DFT results

1. Ga4Zn2Ta in I4/mmm, tetragonal, V(Ta)^{0}, 28-atom host supercell: r2SCAN average nearest-neighbor outward relaxation at the defect site -0.115 Å, maximum host-atom displacement Δr_max 0.132 Å
2. Ga3PtSr3Ge2 (10-10) in P-62m, hexagonal, film thickness 18.6 Å: HSE12s calculated bandgap energy 0.00 eV
3. Pt3TeSSe4 in P3m1, Cl substituting for Se (site 4 of 4), 1 in 16: HSEsol DOS within ~0.4 eV of E_F 0.202 states/eV per atom
4. SnCdAg2Te4 in I-42m, tetragonal, I(Te), 1-in-16 replacement: PBEsol (remark: doubtful) ΔE_sub -0.29 eV
5. Ag2ZrSi2 in Fmmm, orthorhombic: r2SCAN lattice parameter a 5.529 Å, lattice constant b 5.516 Å, unit-cell edge length c 11.15 Å, mass density 7.095 g/cm³, avg. NN distance r_NN 2.519 Å, mean interatomic distance between silver and its 8 nearest neighbouring atoms 2.664 Å
6. Y5ScN6 in C2/m, Hf substituting for Y (site 3 of 3), 1 in 15: r2SCAN lattice parameter a 5.889 Å, lattice constant b 10.20 Å, unit-cell edge length c 5.892 Å, ⟨d_NN⟩ (dopant site, 6-fold coordination) 2.291 Å, volumetric strain based on volume per atom -1.686 %
7. TiCaSb2 (11-20) in R3m, rhombohedral, film thickness 8.1 Å: MGGAC CBM depth below vacuum 3.91 eV
8. Ga2Co (100) in I4/mmm, tetragonal, film thickness 4.0 Å: WC (remark: doubtful: it includes the strain energy of another functional's geometry) surface energy per unit area 1.47 J/m2
9. PbC4O4 in I41/amd, tetragonal, V(C)^{0} (3-fold site), relative to the pure elements, supercell of 36 atoms: r²SCAN+rVV10 E_f 1.64 eV
10. Nb7Ti in I4/mmm, tetragonal, Hf(Nb) (site 1 of 3), 1-in-28 replacement: r2SCAN ΔE_sub 0.33 eV
11. Cd3Mg2Te5 (100) in C2, monoclinic, film thickness 5.1 Å: HSE06 CBM depth below vacuum 3.81 eV
12. SrPtPoO6 in P312, neutral O vacancy, 27-atom cell: r²SCAN0 (remark: doubtful) calculated largest spacing between adjacent energy levels near the Fermi level 2.250 eV